First-principles data

With OFR2, we obtain for an Au-for-Ni substitution (AuNi) in HfPtNi4 intermetallic (space group #216) (1 out of 16) a DOS near E_F (about ±0.4 eV) of 1.046 states/eV per atom. Calculations on a Co-for-Rh substitution (CoRh) (site 4 of 4) in W2Rh9Zn intermetallic (space group #123) (11.1% Co-doped) with r2SCAN+SOC yield a DOS near E_F (about ±0.4 eV) of 0.783 states/eV per atom. With HSE06, we obtain for NbIr2Rh intermetallic (space group #123) a DOS near E_F (about ±0.4 eV) of 0.296 states/eV per atom. Calculations on an Ir-for-Rh substitution (IrRh) in RhSrPF (space group #129) (1 out of 8) with PBEsol yield a DOS near E_F (about ±0.4 eV) of 0.462 states/eV per atom. Calculations on TaAlCo4 intermetallic (space group #216) with SCAN yield a DOS near E_F (about ±0.4 eV) of 1.207 states/eV per atom. Calculations on Ag substituting for Au in Au2In3 (space group P-3m1) (8.33% Ag) with r2SCAN+SOC (remark: doubtful) yield a DOS near E_F (about ±0.4 eV) of 0.370 states/eV per atom. Calculations on neutral antisite Ba on the In sublattice (BaIn) (site 2 of 3) in Ba2AgZn3In4 intermetallic (space group #115) (30-atom simulation cell) with HSE06 yield a DOS near E_F (about ±0.4 eV) of 0.463 states/eV per atom. With rev-vdW-DF2, we obtain for β-Cr2N a DOS near E_F (about ±0.4 eV) of 1.091 states/eV per atom. With HSE06, we obtain for Hf2Ti3Ge4 (hafnium titanium germanide) (space group #14) a DOS near E_F (about ±0.4 eV) of 0.463 states/eV per atom. Calculations on Au7CuAl2 intermetallic (space group #139) with r2SCAN+D3(BJ) yield a DOS near E_F (about ±0.4 eV) of 0.294 states/eV per atom. Calculations on a Cd-for-Ti substitution (CdTi) in Cr3Si-type PtTi3 (4.17% Cd-doped) with vdW-DF-C09 yield a DOS near E_F (about ±0.4 eV) of 1.177 states/eV per atom. With HISS, we obtain for AgCu2SbTe4 (space group I-42m) a DOS near E_F (about ±0.4 eV) of 0.054 states/eV per atom.